Simulation summary

As2OS2 (C2/m, No. 12)
functional: LDA
electron effective mass: 0.44 m0

purple plague (AuAl2) (Fm-3m, No. 225), Ni on the Au site, substitution level 1/8
functional: SOGGA11
substitutional energy: 0.36 eV